{"compound": "Sr16Ca7AlW7SbO48", "space_group": "P1", "method": "r2SCANh", "magnetic moment per atom [μB per atom]": 0.00}
{"compound": "niobium oxyphosphate", "space_group": "P4/nmm", "method": "DFT-HSE06", "magnetic moment per atom [μB per atom]": 0.00}
{"compound": "AlVO3", "space_group": "R-3", "method": "r2SCAN+U+rVV10", "remark": "the magnetic order is undecided", "magnetic moment per atom [μB per atom]": 0.00}
{"compound": "YAlTe3", "space_group": "Cmc21", "method": "HSE06+D3", "magnetic moment per atom [μB per atom]": 0.00}
{"compound": "Mg2Os3Si", "space_group": "P63/mmc", "method": "DFT-r2SCAN", "magnetic moment per atom [μB per atom]": 0.00}
{"compound": "Lu2O2Te", "space_group": "Amm2", "method": "DFT-PBEsol", "magnetic moment per atom [μB per atom]": 0.00}
{"compound": "La2Bi4Sn6O21", "space_group": "Fdd2", "method": "DFT-r2SCAN", "magnetic moment per atom [μB per atom]": 0.00}
{"compound": "Ca7ZnO8", "space_group": "P4/mmm", "method": "HSEsol", "magnetic moment per atom [μB per atom]": 0.00}